Q: What does RPBE give for a thin (110)-oriented layer of CoSi2 (~11 Å thick, outermost Si replaced by Cu)?
A: The total magnetic moment per atom is 0.0 μB per atom.

Task: estimate the DFT-PBEsol result for the (110) surface of L10 NiFe (P4/mmm) (3.5 Å film).
Answer: total magnetic moment per atom 1.8 μB per atom

Q: What does HSEsol give for La3VO6 (P-62m, hexagonal)?
A: The total magnetic moment per atom is 0.2 μB per atom.

Task: estimate the DFT-PBEsol result for the (001) surface of Fe (Fm-3m) (3.6 Å film).
Answer: total magnetic moment per atom 2.6 μB per atom

Task: estimate the HSE03 result for VP2O7 (P2_1, monoclinic).
Answer: total magnetic moment per atom 0.1 μB per atom

Task: estimate the r2SCAN+rVV10 result for a two-dimensional (2D) nanosheet of H2CrO2 (Cmc2_1, orthorhombic) (1L) (remark: not the ground state).
Answer: total magnetic moment per atom 0.8 μB per atom

Q: What does DFT-PBE give for CoMnAs2 (Pmn21)?
A: The total magnetic moment per atom is 0.3 μB per atom.

Task: estimate the DFT-PBE result for a (110) slab of MnNiAgGa (P4mm, tetragonal) (4.0 Å thick).
Answer: total magnetic moment per atom 1.0 μB per atom

Q: What does DFT-PBE give for a (111) slab of L12 Pd3Fe (4.5 Å thick)?
A: The total magnetic moment per atom is 1.0 μB per atom.

Q: What does DFT-r2SCAN give for a (110) slab of L21 TiCo2Sn (8.5 Å thick) (remark: doubtful)?
A: The total magnetic moment per atom is 0.3 μB per atom.

Task: estimate the DFT-PBE result for a (10-10) film of Ti2O (about 10 Å thick, with Co for the outermost Ti).
Answer: total magnetic moment per atom 0.2 μB per atom

Q: What does LDA (VWN) give for NiCoPd6 (P4/mmm, tetragonal)?
A: The total magnetic moment per atom is 0.5 μB per atom.